formula  symmetry  system  functional  remark  result
TaRuRhGa  I-4m2  point defect Ge_Ga, substituted fraction x = 1/8  HISS  -  N(E) within ~0.4 eV of EF 0.213 states/eV per atom
Ta3TiC4  I4/mmm  point defect Hf_Ti, substituted fraction x = 1/4  DFT-r2SCAN  -  N(E) within ~0.4 eV of EF 0.295 states/eV per atom
Ca2LaRh  Cmcm  point defect Co_Rh, substituted fraction x = 1/6  DFT-r2SCAN  -  N(E) within ~0.4 eV of EF 0.735 states/eV per atom
Zr2C  P-3m1  neutral Zr vacancy, 27-atom cell  DFT-HSE06  -  N(E) within ~0.4 eV of EF 0.530 states/eV per atom
WP2  Cmc21  Au substituting for W, 12.5% Au  r²SCAN+D3(BJ)-ATM+SOC  doubtful: the average over energy may be far from the value at the Fermi level itself, and can even change the other way  N(E) within ~0.4 eV of EF 0.250 states/eV per atom
Ti3Mo2Si3  Amm2  -  HISS  -  N(E) within ~0.4 eV of EF 0.427 states/eV per atom
ZrZnGa2  P4/mmm  neutral Zn vacancy, 32-atom cell  r²SCAN+SOC  -  N(E) within ~0.4 eV of EF 0.251 states/eV per atom
TiAgAl5  Cm  -  DFT-PBEsol  -  N(E) within ~0.4 eV of EF 0.484 states/eV per atom
USbBi  P4/nmm  -  DFT-r2SCAN  -  N(E) within ~0.4 eV of EF 0.971 states/eV per atom; largest local spin magnetic moment μ_spin 2.251 μB
CuIn  P63/mmc  point defect B_i⁰, cell size N_atoms = 24  EV93  doubtful  N(E) within ~0.4 eV of EF 0.337 states/eV per atom
MoAl5  C2/c  point defect Co_Al (next to 9 Al and 3 Mo), substituted fraction x = 1/30  DFT-PBEsol  -  N(E) within ~0.4 eV of EF 0.292 states/eV per atom; near-EF spin polarization -18.05 %; net spin magnetisation per cell 1.45 μB; largest local spin magnetic moment μ_spin 0.964 μB
Nb3Sb  Pm-3n  -  DFT-PBEsol  -  N(E) within ~0.4 eV of EF 0.731 states/eV per atom